Calculated properties

At the r²SCAN level, cubic Mg6ZrO8 (space group Fm-3m, #225) shows a max. polar LO freq. of 710 cm⁻¹.
At the r2SCAN + spin-orbit coupling level, monoclinic niobium(V) oxytriiodide (space group C2, #5) (remark: The undoped crystal's own electrons and holes change the coefficient by 10 μV/K or more up to 10¹⁹ per cm³ at 900 K, and the second set's often at heavier doping and lower temperature too. Those values hang on the gap, and on giving electrons and holes the same relaxation time. r2SCAN usually makes a gap too narrow. HSE06 gives these bands a gap of 1.42 eV) shows an undoped conductivity σ divided by scattering time τ at 600 K of 0.0020 ×10¹⁸ per Ω m s and an undoped conductivity σ divided by scattering time τ at 900 K of 0.058 ×10¹⁸ per Ω m s.